DFT results

tetragonal Li<sub>2</sub>AcBSe<sub>4</sub> (I-42m, #121) by DFT-r2SCAN → hole mass (harmonic mean over directions) 0.631 m_e, highest zone-centre vibration of the computed cell 553.2 cm⁻¹
SnHgCu2Te3Se (Cm, monoclinic) by HISS → hole mass (harmonic mean over directions) 0.182 m_e, energy of mixing from Cu2HgSnTe4 and Cu2HgSnSe4 in the I-42m structure 8.701 meV/atom
CdZnSi2As4 (I-4) by WC → hole mass (harmonic mean over directions) 0.138 m_e
tetragonal SrCdF<sub>4</sub> (I4<sub>1</sub>/a, #88) by PBEsol+D3 (remark: doubtful) → hole mass (harmonic mean over directions) 4.078 m_e